Calculated properties

Formula	System	Theory	Remark	Result
low-cristobalite SiO2(101) carrying 4.9 single (Q³) SiOH groups per 100 Å²	reaction OH* + phenol → OPh* + H2O (surface group's replacement), lateral cell size 1.63 nm²	transition-state theory on HSE06-D3(BJ)//r2SCAN+rVV10	not checked against measurements	log10 of the rate of crossing the barrier in s⁻¹ (from the gas at 1 Torr, per free site, 200 °C) -6.2; log10 of the rate of crossing the barrier in s⁻¹ (from the gas at 1 Torr, per free site, 300 °C) -5.1; log10 of the rate of crossing the barrier in s⁻¹ (from the gas at 1 Torr, per free site, 400 °C) -4.3; log10 of the rate constant of crossing the barrier in s⁻¹ (from the adsorbed state, 100 °C) -8.2; log10 of the rate constant of crossing the barrier in s⁻¹ (from the adsorbed state, 200 °C) -3.9; log10 of the rate constant of crossing the barrier in s⁻¹ (from the adsorbed state, 300 °C) -1.1
β-Si3N4(0001) with 6.0 surface NH2 and 6.0 surface NH species per square nanometre	reaction N-SiH2(NHtBu)* + NH2 → N-SiH2(NH2)* + NHtBu (ligand's substitution by a radical; following N-H* + SiH2(NHtBu)2 → N-SiH2(NHtBu)* + tBuNH2; the grafted Si is bonded to one NH of the surface), lateral cell area of 1.50 nm²	transition-state theory on HSE06-D3(BJ)//r2SCAN+rVV10 with a CCSD(T) cluster correction	not checked against measurements; a barrierless path may exist	log10 of the rate of crossing the barrier in s⁻¹ (from the gas at 1 Torr, per free site, 100 °C) 0.9; log10 of the rate of crossing the barrier in s⁻¹ (from the gas at 1 Torr, per free site, 200 °C) 1.1; log10 of the rate of crossing the barrier in s⁻¹ (from the gas at 1 Torr, per free site, 300 °C) 1.3; log10 of the rate of crossing the barrier in s⁻¹ (from the gas at 1 Torr, per free site, 400 °C) 1.5; log10 of the rate constant of crossing the barrier in s⁻¹ (from the start of the path, 100 °C) 9.2
F-terminated Ge(111) with one F per top-layer Ge atom	etch step (*Ge)3GeF + H2O(g) → (*Ge)3Ge(OH) + HF(g) (H2O replacing F), A = 1.25 nm² per surface cell	transition-state theory on RPBE//r2SCAN+rVV10	r2SCAN+rVV10 missed its lab check on barriers	log10 of the rate of crossing the barrier in s⁻¹ (from the gas at 1 Torr, per free site, 25 °C) -9.8; log10 of the rate of crossing the barrier in s⁻¹ (from the gas at 1 Torr, per free site, 250 °C) -4.8; log10 of the rate of crossing the barrier in s⁻¹ (from the gas at 1 Torr, per free site, 600 °C) -2.0
clean Si(001)-2×1	reaction H2O(g) → OH* + H* (dissociative adsorption) at facing atoms of two dimer rows (bare Si and bare Si), 2.36 nm² cell	transition-state theory on RPBE//r2SCAN+rVV10	r2SCAN+rVV10 missed its lab check on barriers; a state with two lone dangling bonds may have a lower, spin-polarized form	log10 of the rate of crossing the barrier in s⁻¹ (from the gas at 1 Torr, per free site, 400 °C) 0.3; log10 of the rate of crossing the barrier in s⁻¹ (from the gas at 1 Torr, per free site, 600 °C) 0.8; log10 of the rate of crossing the barrier in s⁻¹ (from the gas at 1 Torr, per free site, 800 °C) 1.2; log10 of the rate of crossing the barrier in s⁻¹ (from the gas at 1 Torr, per free site, 1000 °C) 1.5; log10 of the rate constant of crossing the barrier in s⁻¹ (from the adsorbed state, 400 °C) 8.0; log10 of the rate constant of crossing the barrier in s⁻¹ (from the adsorbed state, 600 °C) 9.1